{"compound": "monoclinic FeCo₅Ga₆", "space_group": "C2/m, #12", "system": "Si_Ga (next to 6 Co and 2 Fe), on 1 of 12 sublattice sites", "method": "WC", "remark": "doubtful: it includes the strain energy of another functional's geometry", "ΔE_sub [eV]": -0.7}